Calculated properties

SrIrSb2 [Immm] | r2SCAN+rVV10 | E_form -0.70 eV per atom
YTa₂Si₂ [I4/mmm, No. 139] | r2SCAN | 4d-projected local density of states at the Fermi level per eV per yttrium atom 0.50 | 5d-projected local density of states at the Fermi level per eV per tantalum atom 0.41 | 3p-projected local density of states at the Fermi level per eV per silicon atom 0.060
Y₃Ru₂Zn [P4/mmm, No. 123] | r2SCAN | modulus of elasticity in shear 41.3 GPa | E 108 GPa | Poisson ratio (ν) 0.30 | density ρ 7.16 g cm⁻³ | bulk modulus of elasticity 89.9 GPa | elastic anisotropy (universal index) 0.16
Ba₂Pt₆ZnB [R3̄m, No. 166] | r2SCAN | imaginary part of the interband dielectric function at 3 eV 13 | imaginary part of the interband dielectric function at 5 eV 5.8